crystal & case & functional & remark & result \\
\hline
gaseous Co(C2Me2)(CO)(NO) & name: (2-butyne)(carbonyl)(nitrosyl)cobalt & binary-encounter-Bethe (BEB) theory on G0W0 levels//ωB97X-D3(BJ) & not checked against measurements; spin-contaminated & total electron-impact ionization cross section at 8 eV 0.00720 Å²; total electron-impact ionization cross section at 10 eV 0.498 Å²; total electron-impact ionization cross section at 12 eV 1.36 Å²; total electron-impact ionization cross section at 15 eV 2.68 Å²; total electron-impact ionization cross section at 20 eV 6.47 Å²; total electron-impact ionization cross section at 30 eV 12.5 Å² \\
gaseous BMe(NH3) & name: ammine(methyl)boron & binary-encounter-Bethe (BEB) theory on G0W0 levels//ωB97X-D3(BJ) & not checked against measurements & total electron-impact ionization cross section at 8 eV 0.821 Å²; total electron-impact ionization cross section at 10 eV 1.69 Å²; total electron-impact ionization cross section at 12 eV 2.37 Å²; total electron-impact ionization cross section at 15 eV 3.47 Å²; total electron-impact ionization cross section at 20 eV 5.33 Å²; total electron-impact ionization cross section at 30 eV 7.97 Å² \\
gaseous Co(acac)(C2H4) & name: (acetylacetonato)(ethylene)cobalt & binary-encounter-Bethe (BEB) theory on G0W0 levels//ωB97X-D3(BJ) & not checked against measurements & total electron-impact ionization cross section at 8 eV 0.0314 Å²; total electron-impact ionization cross section at 10 eV 0.561 Å²; total electron-impact ionization cross section at 12 eV 1.50 Å²; total electron-impact ionization cross section at 15 eV 3.66 Å²; total electron-impact ionization cross section at 20 eV 8.77 Å²; total electron-impact ionization cross section at 30 eV 16.5 Å² \\
gaseous Mo(allyl) & name: (allyl)molybdenum & binary-encounter-Bethe (BEB) theory on G0W0 levels//ωB97X-D3(BJ) & not checked against measurements & total electron-impact ionization cross section at 8 eV 0.650 Å²; total electron-impact ionization cross section at 10 eV 2.11 Å²; total electron-impact ionization cross section at 12 eV 3.77 Å²; total electron-impact ionization cross section at 15 eV 6.25 Å²; total electron-impact ionization cross section at 20 eV 9.85 Å²; total electron-impact ionization cross section at 30 eV 14.2 Å² \\
gaseous Ga(C5Me5)Me & name: methyl(pentamethylcyclopentadienyl)gallium & binary-encounter-Bethe (BEB) theory on G0W0 levels//ωB97X-D3(BJ) & not checked against measurements & total electron-impact ionization cross section at 8 eV 0.483 Å²; total electron-impact ionization cross section at 10 eV 1.78 Å²; total electron-impact ionization cross section at 12 eV 3.21 Å²; total electron-impact ionization cross section at 15 eV 6.66 Å²; total electron-impact ionization cross section at 20 eV 14.3 Å²; total electron-impact ionization cross section at 30 eV 24.9 Å² \\
gaseous Pd(OH)(dmap) & name: (1-dimethylamino-2-propoxo)(hydroxo)palladium & binary-encounter-Bethe (BEB) theory on Hartree-Fock orbitals with an ωB97M-V threshold & not checked against measurements & total electron-impact ionization cross section at 8 eV 0.00457 Å²; total electron-impact ionization cross section at 10 eV 0.285 Å²; total electron-impact ionization cross section at 12 eV 0.799 Å²; total electron-impact ionization cross section at 15 eV 2.31 Å²; total electron-impact ionization cross section at 20 eV 6.69 Å²; total electron-impact ionization cross section at 30 eV 13.9 Å² \\
gaseous AlMe(OAc) & name: (acetato)(methyl)aluminium & binary-encounter-Bethe (BEB) theory on G0W0 levels//ωB97X-D3(BJ) & not checked against measurements & total electron-impact ionization cross section at 8 eV 0.125 Å²; total electron-impact ionization cross section at 10 eV 0.523 Å²; total electron-impact ionization cross section at 12 eV 0.977 Å²; total electron-impact ionization cross section at 15 eV 2.23 Å²; total electron-impact ionization cross section at 20 eV 5.14 Å²; total electron-impact ionization cross section at 30 eV 9.49 Å² \\
gaseous WCpH & name: (cyclopentadienyl)hydridotungsten & binary-encounter-Bethe (BEB) theory on G0W0 levels//ωB97X-D3(BJ) & not checked against measurements & total electron-impact ionization cross section at 8 eV 0.698 Å²; total electron-impact ionization cross section at 10 eV 1.86 Å²; total electron-impact ionization cross section at 12 eV 3.59 Å²; total electron-impact ionization cross section at 15 eV 6.18 Å²; total electron-impact ionization cross section at 20 eV 10.3 Å²; total electron-impact ionization cross section at 30 eV 15.8 Å² \\
gaseous Ge(OMe) & name: methoxogermanium & binary-encounter-Bethe (BEB) theory on G0W0 levels//ωB97X-D3(BJ) & not checked against measurements & total electron-impact ionization cross section at 8 eV 0.258 Å²; total electron-impact ionization cross section at 10 eV 0.733 Å²; total electron-impact ionization cross section at 12 eV 1.28 Å²; total electron-impact ionization cross section at 15 eV 2.32 Å²; total electron-impact ionization cross section at 20 eV 4.19 Å²; total electron-impact ionization cross section at 30 eV 6.69 Å² \\
gaseous AlCl2(AsH3) & name: (arsine)dichloroaluminium & binary-encounter-Bethe (BEB) theory on G0W0 levels//ωB97X-D3(BJ) & not checked against measurements & total electron-impact ionization cross section at 8 eV 0.0559 Å²; total electron-impact ionization cross section at 10 eV 0.456 Å²; total electron-impact ionization cross section at 12 eV 1.08 Å²; total electron-impact ionization cross section at 15 eV 3.38 Å²; total electron-impact ionization cross section at 20 eV 7.47 Å²; total electron-impact ionization cross section at 30 eV 12.4 Å² \\
gaseous Ir(PMe3) & name: (trimethylphosphine)iridium & binary-encounter-Bethe (BEB) theory on G0W0 levels//ωB97X-D3(BJ) & not checked against measurements & total electron-impact ionization cross section at 8 eV 0.739 Å²; total electron-impact ionization cross section at 10 eV 2.70 Å²; total electron-impact ionization cross section at 12 eV 4.51 Å²; total electron-impact ionization cross section at 15 eV 7.51 Å²; total electron-impact ionization cross section at 20 eV 12.7 Å²; total electron-impact ionization cross section at 30 eV 19.2 Å² \\
gaseous TiCl2(NMe2) & name: dichloro(dimethylamido)titanium & binary-encounter-Bethe (BEB) theory on Hartree-Fock orbitals with an ωB97M-V threshold & not checked against measurements; its ionization threshold is unsure & total electron-impact ionization cross section at 8 eV 0.00265 Å²; total electron-impact ionization cross section at 10 eV 0.146 Å² \\
gaseous Al(tBu)2 & name: bis(tert-butyl)aluminium & binary-encounter-Bethe (BEB) theory on G0W0 levels//ωB97X-D3(BJ) & not checked against measurements & total electron-impact ionization cross section at 8 eV 0.252 Å²; total electron-impact ionization cross section at 10 eV 0.980 Å²; total electron-impact ionization cross section at 12 eV 2.00 Å²; total electron-impact ionization cross section at 15 eV 5.02 Å²; total electron-impact ionization cross section at 20 eV 11.6 Å²; total electron-impact ionization cross section at 30 eV 20.5 Å² \\
gaseous GaH2(OH2) & name: aquadihydridogallium & binary-encounter-Bethe (BEB) theory on G0W0 levels//ωB97X-D3(BJ) & not checked against measurements & total electron-impact ionization cross section at 8 eV 0.185 Å²; total electron-impact ionization cross section at 10 eV 0.584 Å²; total electron-impact ionization cross section at 12 eV 1.12 Å²; total electron-impact ionization cross section at 15 eV 2.00 Å²; total electron-impact ionization cross section at 20 eV 3.42 Å²; total electron-impact ionization cross section at 30 eV 5.33 Å² \\
gaseous RuCpH(CO) & name: carbonyl(cyclopentadienyl)hydridoruthenium & binary-encounter-Bethe (BEB) theory on G0W0 levels//ωB97X-D3(BJ) & not checked against measurements & total electron-impact ionization cross section at 8 eV 0.0543 Å²; total electron-impact ionization cross section at 10 eV 0.832 Å²; total electron-impact ionization cross section at 12 eV 2.23 Å²; total electron-impact ionization cross section at 15 eV 4.56 Å²; total electron-impact ionization cross section at 20 eV 9.13 Å²; total electron-impact ionization cross section at 30 eV 15.6 Å² \\